Calculated properties

HSE06 run on zircon (ZrSiO₄), complex of a N dopant on an O site and a N dopant on an O site (NO–NO), charge +1, spin 1/2, about C1 symmetry, nucleus: N with 1 N at 1.36 Å, 1 Si at 1.77 Å and 2 Zr at 2.25 to 2.43 Å, part of the defect, 1.36 Å from the atom with the most spin (remark: a lower, rearranged state exists) finished: p-orbital spin population in the atom's PAW sphere = 0.151 electrons
HSE06 run on corundum (Al₂O₃), complex of a N dopant on an O site and a Si dopant on an Al site (NO–SiAl), charge -1, spin 1/2, about C1 symmetry, nucleus: O with 3 Al at 1.78 to 1.90 Å, 2.36 Å from the atom with the most spin (remark: this charge is never the stable one) finished: p-orbital spin population in the atom's PAW sphere = 0.042 electrons
HSE06 run on β-Ga₂O₃ in C2/m, complex of a Ca dopant on a Ga site and an interstitial Li atom (Ca(Ga)–Liᵢ), charge +1, spin 1/2, on the Ga site with 6 O at a mean 2.00 Å, about C1 symmetry, nucleus: O with 3 Ga at 1.86 to 1.95 Å, 2.77 Å from the atom with the most spin finished: p-orbital spin population in the atom's PAW sphere = 0.034 electrons
HSE06 run on low quartz (SiO₂), complex of a Zr dopant on a Si site and a native O interstitial (Zr(Si)–Oᵢ), charge +1, spin 1/2, about C1 symmetry, nucleus: O with 1 Si at 1.61 Å and 1 Zr at 1.92 Å, 2.63 Å from the atom with the most spin finished: p-orbital spin population in the atom's PAW sphere = 0.017 electrons
HSE06 run on HfZrO4 in Pc, Rh on Hf's site, polar orthorhombic phase, Hf and Zr in alternate (001) planes, charge -2, spin 1/2, about C1 symmetry, nucleus: O with 1 Hf at 2.03 Å and 2 Zr at 2.03 to 2.12 Å, 2.83 Å from the atom with the most spin finished: p-orbital spin population in the atom's PAW sphere = 0.006 electrons
HSE06 run on InGaZnO₄ in P2/m, complex of a Sn dopant on a Ga site and a Zn-on-Ga antisite (SnGa–ZnGa), Ga and Zn ordered in rows, charge +1, spin 1/2, about C1 symmetry, nucleus: O with 1 Ga at 1.94 Å and 2 Zn at 2.06 to 2.11 Å, with the most spin finished: p-orbital spin population in the atom's PAW sphere = 0.648 electrons
HSE06 run on monoclinic HfO2 in P21/c, Ba on Hf's site next to a vacancy of O, charge -3, spin 1/2, on the O site with 3 Hf at a mean 2.08 Å, about C1 symmetry, nucleus: O with 3 Hf at 2.06 to 2.11 Å, 3.69 Å from the atom with the most spin finished: p-orbital spin population in the atom's PAW sphere = 0.018 electrons
HSE06 run on wurtzite AlN, complex of a Li dopant on an Al site and a Si dopant on an Al site (LiAl–SiAl), charge 0, spin 1/2, about C1 symmetry, nucleus: N with 4 Al at 1.89 to 1.91 Å, 2.89 Å from the atom with the most spin finished: p-orbital spin population in the atom's PAW sphere = 0.031 electrons
HSE06 run on m-ZrO₂, complex of a Cl dopant on an O site and a Ge dopant on a Zr site (ClO–GeZr), charge 0, spin 1/2, on the O site with 3 Zr at a mean 2.09 Å, about C1 symmetry, nucleus: O with 3 Zr at 2.13 to 2.28 Å and 1 Ge at 2.16 Å, 2.16 Å from the atom with the most spin (remark: this charge is never the stable one) finished: p-orbital spin population in the atom's PAW sphere = 0.076 electrons
HSE06 run on wurtzite GaN, interstitial Mo atom (Moᵢ), charge +1, spin 1/2, about C3v symmetry, nucleus: N with 4 Ga at 1.93 to 2.07 Å and 1 Mo at 2.36 Å, 2.36 Å from the atom with the most spin, mean of 3 alike finished: p-orbital spin population in the atom's PAW sphere = -0.004 electrons
HSE06 run on tetragonal SrTiO₃ in I4/mcm, Mn dopant on a Ti site (MnTi), charge 0, spin 3/2, about C1 symmetry, nucleus: O with 1 Mn at 1.94 Å, 1 Ti at 1.94 Å and 3 Sr at 2.67 to 2.78 Å, 1.94 Å from the atom with the most spin (remark: some of the distortion may be the host's own; its structure isn't quite that of the measured centre) finished: p-orbital spin population in the atom's PAW sphere = -0.004 electrons
HSE06 run on sinoite (Si₂N₂O), complex of an Al dopant on a Si site and a B dopant on a Si site (AlSi–BSi), charge +1, spin 3/2, about C1 symmetry, nucleus: N with 1 B at 1.66 Å and 2 Si at 1.81 to 1.82 Å, 2.58 Å from the atom with the most spin finished: p-orbital spin population in the atom's PAW sphere = 0.514 electrons
HSE06 run on beta-Si₃N₄, complex of a Si-on-N antisite and a Si-on-N antisite (SiN–SiN), charge -1, spin 1/2, on the N site with 3 Si at a mean 1.73 Å and the N site with 3 Si at a mean 1.73 Å, about C1 symmetry, nucleus: N with 3 Si at 1.69 to 1.77 Å, 1.77 Å from the atom with the most spin (remark: this charge is never the stable one) finished: p-orbital spin population in the atom's PAW sphere = 0.063 electrons
HSE06 run on rutile TiO2 in P42/mnm, Ag on Ti's site, charge 0, spin 1/2, about D2h symmetry, nucleus: O with 2 Ti at 1.92 to 2.01 Å and 1 Ag at 2.01 Å, 2.01 Å from the atom with the most spin, mean of 4 alike (remark: this charge is never the stable one) finished: p-orbital spin population in the atom's PAW sphere = 0.032 electrons
HSE06 run on 4H-SiC in P63mc, Be on Si's site next to Ti on Si's site, 4H polytype, charge 0, spin 1, on the hexagonal site of Si and the quasi-cubic site of Si, about Cs symmetry, nucleus: Be with 4 C at 1.79 to 2.05 Å, part of the defect, 2.04 Å from the atom with the most spin finished: p-orbital spin population in the atom's PAW sphere = 0.062 electrons
HSE06 run on rock salt MgO, complex of a B dopant on a Mg site and a B dopant on a Mg site (BMg–BMg), charge +1, spin 1/2, about C2 symmetry, nucleus: O with 1 B at 1.49 Å and 5 Mg at 2.10 to 2.41 Å, 1.49 Å from the atom with the most spin, mean of 2 alike (remark: this charge is never the stable one) finished: p-orbital spin population in the atom's PAW sphere = 0.045 electrons